Calculated properties

PBEsol run on copper (#225), antimony impurity atom on the (111) facet, antimony adatom in a threefold fcc hollow of the terrace, coverage of one atom per 7.6 Å of step, on unreconstructed vicinal (332) with terraces of width 11.7 Å and close-packed B steps exposing triangular microfacets finished: height above the unrelaxed terrace = 1.93 Å, shortest Sb-Cu distance = 2.50 Å